Task: estimate the RPBE result for the (11-3) face of LaPd3Sb2 [No. 12] (remark: on (11−3), next to La and Pd).
Answer: DFT-RPBE O2 dissociation barrier relative to the adsorbed molecule 0.207 eV

Task: estimate the RPBE result for the (011) face of Ag6NdZn6 [No. 71] (remark: on the Ag side of (011), next to Ag, Nd and Zn).
Answer: DFT-RPBE O2 dissociation barrier relative to the adsorbed molecule 0.01 eV and RPBE dissociative adsorption energy of O2 (adjacent fragments) -3.63 eV